Compound; Symmetry; Functional; Density of states within about 0.4 eV of the Fermi energy [states/eV per atom]
Al2 La1 Pt3; P6/mmm; WC; 0.437
Al8 Ta3 Y1; R3m; r2SCAN+SOC; 0.452
Hf1 Ni2 Si2; Fmmm; MS0; 0.530
AgS; C2/m; r2SCAN-L; 0.400